Calculated properties

| crystal | symmetry | system | method | remark | highest phonon wavenumber at q = 0 (without LO–TO splitting) [cm^-1] |
|---|---|---|---|---|---|
| SiSSe | C2/m | at 4 GPa | rVV10 | without LO-TO splitting | 555 |
| ZrNi2Cu | I4/mmm | - | HSE06 | without LO-TO splitting | 235 |
| ordered Hf0.5Ti0.5Al | P4/mmm | +3% shear strain between [001] and [110] | HSE06 | without LO-TO splitting | 319 |
| CaZn2As2 | P-3m1 | on the lattice of CaCd2As2 | PBEsol | without LO-TO splitting | 181 |
| Cd5SSeTe3 | R3m | -0.8% uniaxial strain along [0001] | HSE06 | without LO-TO splitting | 273 |
| BeMg4SSe4 | R3m | - | PET-OMat-S (machine-learned potential) | without LO-TO splitting | 517 |
| SnBi4S7 | P-3m1 | +2.4% uniaxial strain along [11-20] | rVV10 | without LO-TO splitting | 243 |
| ordered Mg0.5Cd0.5S | P4/mmm | - | PET-OMAD-S (machine-learned potential) | without LO-TO splitting | 276 |